Crystal; Symmetry; Method; Remark; Result
rhombohedral BO3Tl; R-3c, No. 167; r2SCAN+rVV10; -; K0 148 GPa
NaCa14Ru(O2)16; Imm2; DFT (r2SCAN); the magnetic order is undecided; "maximum local moment m_max 1.57 μ_B; magnetic polarization J 0.06 T; magnetic energy difference ΔE = E_other − EFM (lowest-energy other order) 0.0 meV per magnetic atom"
monoclinic F7HfRh(100) surface; P21/c, No. 14; DFT (r2SCAN); -; surface energy σ 0.69 J/m2
In2CrTe4; P-3m1; r2SCAN+rVV10; -; formation enthalpy -0.40 eV atom⁻¹